First-principles data

formula & space group & case & functional & remark & result \\
\hline
HfO$_2$ (amorphous) & - & one Ne atom, at one cell's lowest site, centred 2.29 Å from the nearest atom of the undisturbed glass, closest contact Ne to O 2.43 Å & rev-vdW-DF2 on r2SCAN+rVV10 geometries & not checked against measurements; a learned potential made the glass & E(host + dissolved gas) − E(host) − E(free gas) 0.51 eV \\
CH$_3$C overlayer on tetragonal WSi$_2$(112) with Si termination & - & 1.24 nm² cell & RPBE//rev-vdW-DF2 & not checked against measurements; the surface itself rearranges & E$_f$ per adsorbate at 5.6 nm⁻² (average, referenced to CH$_4$(g) and H$_2$(g)) 2.40 eV; E$_f$ per adsorbate at 6.4 nm⁻² (average, referenced to CH$_4$(g) and H$_2$(g)) 2.48 eV; E$_f$ per adsorbate at 8.0 nm⁻² (average, referenced to CH$_4$(g) and H$_2$(g)) 2.69 eV; E$_f$ per adsorbate at 8.8 nm⁻² (average, referenced to CH$_4$(g) and H$_2$(g)) 2.89 eV \\
H atom loss from gaseous C$_2$H$_5$ to form CH$_3$CH & - & parent molecule: ethyl radical & PBE0-D3(BJ)//ωB97X-D3(BJ) & not checked against measurements; a ground state's spin is unsure & bond dissociation energy D_0 4.48 eV \\
zincblende BN & - & P interstitial, charge +3, no free-carrier scattering, 1e20 defects/cm³, 300 K, relaxation-time approximation & r2SCAN + T-matrix and Boltzmann transport & this method missed its lab check on dopants that give free carriers; the defect's scattering is probably a little low & ν at 50% cumulative κ$_L$ 4.8 THz; phonon MFP Λ at κ$_{cum}$/κ$_L$ = 50% 810 nm \\
hydrogenated amorphous silicon carbonitride (SiCN:H) with 39% H (modelled as Si36N22C28H54) & - & reaction Si-CH3 + NH3 → Si-NH2 + CH4 of one molecule with one Si-CH3 bond, at one 1.87 Å bond picked as typical, with the attacked Si bonded to 2 N and 2 C, and the leaving C to 3 H and 1 Si at angles of 107°, 111° and 115° to the bond & transition-state theory on r2SCAN+rVV10 & not checked against measurements; the glass is a bond-switching model; other bonds change too; includes the molecule's move from another atom, where it may react more easily; no tunnelling or back reaction & log10 of the pre-exponential factor in s⁻¹ at 25 °C, including the zero-point contribution 16.5; decadic logarithm of the rate coefficient in s⁻¹ for a molecule in the site neighbouring the bond at 400 °C 4.7; log10 of the pre-exponential factor in s⁻¹ at 400 °C, including the zero-point contribution 15.0; decadic logarithm of the rate coefficient in s⁻¹ for a molecule in the site neighbouring the bond at 900 °C 8.7; log10 of the pre-exponential factor in s⁻¹ at 900 °C, including the zero-point contribution 14.6 \\
gas-phase reaction PhEt → cyclo[C(CH2)CHCHCHCHCH] + CH3 & - & PhEt: ethylbenzene & CCSD(T)//PBE0-D3(BJ) & - & ΔH$_r$(T = 298 K) 323.3 kJ/mol \\
As substituting for Si at the coherent interface of C54 TiSi2(001) with O-terminated α-quartz SiO2(0001) & - & one solute atom per 0.59 nm², matched at 1:1 surface cells, rotated by 0.1°, SiO2 strained by -2.9% and -3.4%, with a the shortest axis and c the longest & PBEsol & the same calculation in r2SCAN missed its lab check; an idealized interface, with no sites tried inside the SiO2; the conductor would break within itself first; the fracture surfaces are metastable; the bare oxygen-rich face may have a lower form & Rice-Wang change in work of separation per solute atom, solute on the TiSi$_2$ fracture surface (negative if embrittling) -0.54 eV \\
alpha-quartz SiO2 & P3221 & interstitial Fe, charge +2, spin 2, about C1 symmetry, nucleus: O with 2 Si at 1.64 to 1.68 Å and 1 Fe at 2.31 Å, 2.31 Å from the atom with the most spin & DD-PBE0 on HSE06 geometries & the sign means little, as η is near 1 & ¹⁷O NQCC 4.78 MHz \\
an isolated pair of neutral Be and Hf atoms & - & lowest electronic state found, classical scattering by the repulsive part of the potential, by centre-of-mass energy & scalar-relativistic r2SCAN & not checked against measurements & momentum transfer cross-section σ$_{mt}$ at a collision energy of 100 eV 2.35 Å²; momentum transfer cross-section σ$_{mt}$ at a collision energy of 300 eV 1.31 Å²; momentum transfer cross-section σ$_{mt}$ at a collision energy of 1000 eV 0.610 Å²; momentum transfer cross-section σ$_{mt}$ at a collision energy of 3000 eV 0.269 Å² \\
the gas-phase dissociative electron attachment e⁻ + RhCp(CO)(PH3) → RhCp(CO)⁻ + PH3 & - & - & ωB97M-V//ωB97X-D3(BJ) & not checked against measurements & thermochemical threshold E$_{th}$(0 K) 0.45 eV \\
Bi-doped SiGe (F-43m, 8.7×10²⁰ cm⁻³, 3.7% of Ge sites substituted) & - & ordered alloy, periodic array of neutral dopants, at the undoped r2SCAN lattice, no spin-orbit coupling & LAK on r2SCAN geometries & not checked against measurements & E$_F$ − E$_{CBM}$ 0.248 eV \\
InGaZnO$_4$ & P2/m & Ga monovacancy adjacent to a W dopant on an In site, Ga and Zn ordered in rows, charge +1, spin 1/2, on the In site with 6 O at a mean 2.19 Å, about C1 symmetry, nucleus: Zn with 4 O at 1.95 to 2.00 Å, 1.96 Å from the atom with the most spin & PBEsol on HSE06 geometries & not fully relaxed; the isotropic part lacks core polarization & isotropic hyperfine coupling constant of ⁶⁷Zn -15.7 MHz; ⁶⁷Zn anisotropic hyperfine constant b (A∥ = a + 2b) -2.60 MHz \\
Au$_2$Ga & Cmc2$_1$ & r2SCAN structure, axes a < c < b & LAK + Boltzmann transport with a constant mean free path & the same calculation in r2SCAN missed its lab check & single-band carrier concentration at 295 K from the absolute value of the mean R$_H$ 1.87 ×10²² cm⁻³; Hall mobility at 295 K divided by the mean free path in nm 1.34 cm² V⁻¹ s⁻¹ \\
Si$_3$N$_4$ (amorphous) & - & one Kr atom, at one cell's lowest site, centred 2.24 Å from the nearest atom of the undisturbed glass, closest contact Kr to N 2.58 Å & rev-vdW-DF2 on r2SCAN+rVV10 geometries & not checked against measurements; a learned potential made the glass & E(host + dissolved gas) − E(host) − E(free gas) 3.50 eV \\
gas-phase dissociative ionization e⁻ + AlCl2(NHMe) → AlCl2 + NHMe⁺ (rearranged) + 2 e⁻ & - & - & CCSD(T)//ωB97X-D3(BJ) & not checked against measurements & thermochemical threshold E$_{th}$(0 K) 10.28 eV \\
intermediate in the gas-phase exchange of ligands between TiF₄ and AlCl₃ to give TiClF₃ and AlCl₂F & - & total spin 0, having both the existing and the new bonds & ωB97X-D3(BJ) & - & entropy change from the isolated reactants at 298 K and 1 bar -160.9 J/(mol K); r(Ti–Cl) for the extra bond linking the two reactants 2.66 Å; Mayer bond order for the additional inter-reactant Ti-Cl bond 0.42; net Hirshfeld charge on the first reactant moiety -0.13 e \\